| Crystal | Space group | System | Method | Remark | Result |
|---|---|---|---|---|---|
| zinc blende Si<sub>0.5</sub>Ge<sub>0.5</sub> | F-43m | hydrogen interstitial neighboring tin incorporated on the germanium sublattice (H<sub>i</sub>–Sn<sub>Ge</sub>), ordered alloy, 0 charge state, total spin 1/2, near-C3v symmetry | PBEsol on HSE06 geometries | this charge is never the stable one; sensitive to the k-mesh | net spin magnetization summed over all Ge sites 0.39 electrons; net spin magnetization summed over all H sites 0.02 electrons; net spin magnetization summed over all Si sites 0.47 electrons; net spin magnetization summed over all Sn sites 0.12 electrons |
| α-quartz GeO2 | P3121 | S on O's site, charge +1, spin 1/2, about C1 symmetry | r²SCAN on HSE06 geometries | a lower, rearranged state exists | net spin magnetization summed over all Ge sites -0.01 electrons; net spin magnetization summed over all O sites 0.23 electrons; net spin magnetization summed over all S sites 0.78 electrons |